HISS + one-dimensional multiphonon theory with HSE06 coupling predicts that interstitial C in β-Si3N4 in P63/m (net spin 1 μB at charge -1 and 0 μB at charge -2, in a metastable form at charge -2) (remark: one vibration describes it poorly; from an extrapolated curve; other routes probably dominate; depends on where the coupling is taken; such values missed their lab check badly, and real capture can be far faster) has a direct MPE hole capture cross section at 300 K (initial charge -2) of 3.3e-24 cm². r2SCAN + one-dimensional multiphonon theory with HSE06 coupling predicts that Mo in an interstitial position in wurtzite gallium nitride (total magnetic moment 2 μB for q = +2 and 1 μB for q = +1) (remark: the carrier changes its orbital on the way; from an extrapolated curve; such values missed their lab check badly, and real capture can be far faster) has a direct MPE hole capture cross section at 300 K (initial charge +1) of 2.1e-24 cm². r2SCAN + one-dimensional multiphonon theory with HSE06 coupling gives a pair made of O in an interstitial position and a monovacancy in diamond cubic silicon in Fd3̄m, #227 (total magnetic moment 0 μB for q = 0 and 1 μB for q = -1) (remark: from an extrapolated curve; such values missed their lab check badly, and real capture can be far faster) a σn(T = 300 K) for direct multiphonon capture of an electron at a defect of charge 0 of 4.9e-15 cm². r2SCAN + one-dimensional multiphonon theory with HSE06 coupling gives N in an interstitial position in 4H-silicon carbide (total magnetic moment 1 μB for q = 0 and 0 μB for q = -1, metastable configuration at q = -1) (remark: from an extrapolated curve; other routes probably dominate; such values missed their lab check badly, and real capture can be far faster) a direct MPE hole capture cross section at 300 K (initial charge -1) of 4.4e-18 cm². DD-r2SCAN + one-dimensional multiphonon theory with HSE06 coupling gives Bi on Hf's site in monoclinic HfO2 in P21/c (net spin 0 μB at charge +1 and 1 μB at charge 0) (remark: one charge is never the lowest (negative U); the host also self-traps holes; other routes probably dominate; depends on where the coupling is taken; such values missed their lab check badly, and real capture can be far faster) a direct MPE hole capture cross section at 300 K (initial charge 0) of 1.1e-21 cm².